Computed values

a-InGaZnO4 cooled at a rate of 3 × 10¹² K/s, O atom (bonded to 1 In and 3 Zn at 1.97 to 2.08 Å), melt-quench model no. 6, without defects by HSE06 on r2SCAN geometries (remark: such values missed their lab check; a learned potential made the glass) → ¹⁷O QCC (C_Q) -2.69 MHz
molecular H2 interstitial defect in a-Ga2O3, sites beside voids, averaged by HSE06 (relaxed in HSE06) + transition-state theory with r2SCAN prefactors (remark: a learned potential made the glass; not checked against measurements) → lg of the lowest-barrier H2 → metal–H + hydroxyl rate in s⁻¹, 0 charge state, 100 °C 0.3
Si-Si scission by HF(aq) (Si model cluster: Si(SiH3)(OH)2-SiH3), 1 M etchant, 6 more waters treated explicitly, associative channel by ωB97M-V/SMD//B3LYP-D4 (remark: this method missed its lab check; rough, as its top isn't a saddle) → gas-phase electronic term ΔE‡_gas of the Gibbs energy of activation at 25 °C -1.6 kJ mol⁻¹, implicit solvation contribution to the free energy barrier at 25 °C -7.0 kJ mol⁻¹, zero-point vibrational energy (ZPVE) contribution to the Gibbs energy of activation at 25 °C 11.7 kJ mol⁻¹, thermal enthalpy contribution to the Gibbs free energy of activation at 25 °C -3.8 kJ mol⁻¹, −TΔS contribution to ΔG‡ at 25 °C 63.6 kJ mol⁻¹
sapphire (Al2O3), F(O)-Ga(Al) pair, defect charge 0, electron spin 1/2, point symmetry ~C1 by DFT-HSE06 (remark: this charge is never the stable one) → total aluminum spin population 0.03 electrons, total fluorine spin population 0.11 electrons, total gallium spin population 0.48 electrons, total oxygen spin population 0.38 electrons
O-terminated TiN(111) (a full O layer at the next N sites) with H on 1/3 of the O atoms, band of the bend of OH bonded to three Ti (4 modes per cell) at the reacting site after the step O-H* + MoO2Cl2 → O-MoO2Cl* + HCl, 0.9 nm² supercell by rev-vdW-DF2 (remark: not checked against measurements; an idealized termination; the product may have lower forms) → surface-normal component of the infrared intensity per cell 13 km/mol
gas-phase abstraction Ru(C2H5)Cp(CO)2 + F → Ru(C2H4)Cp(CO)2 + HF by PBE0-D3(BJ)//ωB97X-D3(BJ) (remark: the same calculation in ωB97M-V missed its lab check on transition metals' reaction enthalpies) → enthalpy of reaction at 298 K -181.3 kJ mol⁻¹
O vacancy close to the o-Hf0.5Zr0.5O2(100)/a-Al2O3 heterointerface, mixed Al/Hf/Zr coordination (2/1/1), 0.1 Å inside a-Al2O3 from interface 2 by DFT-r2SCAN (remark: one site in one model; a broken-symmetry spin state; the same calculation in HSE06 missed its lab check) → effective Hubbard correlation energy U of the defect at charge -1 0.32 eV
ordered In0.5Al0.5P [P-4m2, #115], As(i) center by r2SCAN with HSE06 band edges (remark: a lower state may be missing; a charge may not be stable; an unsure finite-size correction) → transition level ε(+3/+1) measured from the VBM 0.06 eV, transition level ε(+3/+1) measured down from the CBM 2.20 eV
GaN, In(Ga)-V(Ga) pair, charge -1, spin 1, about Cs symmetry, nucleus: N with 3 Ga at 1.92 to 1.93 Å, with the most spin, mean of 2 alike by r2SCAN on HSE06 geometries → quadrupolar coupling constant CQ for nitrogen-14 3.50 MHz, ∫(ρ↑ − ρ↓) dV over the atom's Voronoi cell 0.776 electrons
bare θ-TaN(0001), ending in Ta, surface Ta atom (bonded to 3 N, and to O and Mo of the adsorbate; level with the adsorbate-free surface's top heavy atom; one of 2 alike) beside reacted MoO2Cl2 (split into ClMo (on Ta), 2 × O (on Ta) and Cl (on Ta)), coverage = 1.12/nm2 by PBEsol ΔSCF on r2SCAN+rVV10 geometries (remark: its lab check passed, but had no case like this; the surface is metastable, as it has a lower form; its calibration, in a metal, may not carry over; other products may be lower) → Ta 4f7/2 binding energy (referenced to the Fermi level, calibrated to one measured line) 22.63 eV
adsorbed Ag monomer on fully Cl-capped Si(111) (one Cl per topmost Si) by transition-state theory on HSE06//r2SCAN+rVV10 with r2SCAN+rVV10's prefactor (remark: the same calculation in r2SCAN+rVV10 missed its lab check on barriers; the program warned about an electronic state) → hop frequency per pathway in the easiest direction at 25 °C 6.2e+09 s⁻¹, hop frequency per pathway in the easiest direction at 100 °C 1.9e+10 s⁻¹, hop frequency per pathway in the easiest direction at 250 °C 7e+10 s⁻¹
amorphous indium gallium zinc oxide with an atomic ratio of In:Ga:Zn = 5:1:6, Ga atom (with a share of the trapped electrons; neighbours O at 1.84, 1.86 and 1.94 Å; nearest metal Zn at 2.65 Å; 1.41 Å from the defect) at an O vacancy (charge 0; the missing O was bonded to 1 In, 1 Ga and 2 Zn; nearest metals Ga at 1.4 Å, Zn at 1.6 Å, Zn at 1.7 Å, In at 2.7 Å and Zn at 3.3 Å) by DFT-r2SCAN (remark: a learned potential made the glass) → Δns in the atomic sphere relative to the same atom without the defect 0.06